formula	space group	system	theory	remark	surface energy [J/m2]	measured
(111)-oriented cubic chromium surface	Im-3m	d_slab = 6.5 Å	r²SCAN+rVV10	doubtful: it includes the strain energy of another functional's geometry	4.17	Cr (Im-3m): mean surface energy = 2.3 J/m² (solid-vapor, at the melting point)